Simulation summary

[DFT-r2SCAN] Mn3Ni (space group P6_3/mmc): magnetization allowing for noncollinear spins = 0.00 T, stabilization energy of the lowest collinear or noncollinear state relative to the ferromagnet = 219 meV per magnetic atom
[DFT-r2SCAN] K2NaP (space group P6_3/mmc): formation energy = -0.41 eV per atom